DFT results

4H-silicon carbide, chlorine-on-carbon substitution neighboring an arsenic-on-silicon substitution, 4H polytype, charge +1, spin 1/2, on the hexagonal site of C and the hexagonal site of Si, about Cs symmetry, nucleus: Cl with 3 Si at 2.20 to 2.45 Å, part of the defect, 2.45 Å from the atom with the most spin by HSE (remark: the isotropic part lacks core polarization; in a test radical the isotropic part was over 25% off the all-electron value) -> ³⁵Cl HFC tensor principal component (smallest in magnitude) 69.3 MHz, ³⁵Cl A-tensor eigenvalue with the middle absolute value 69.9 MHz, chlorine-35 hyperfine interaction principal value of greatest magnitude 76.0 MHz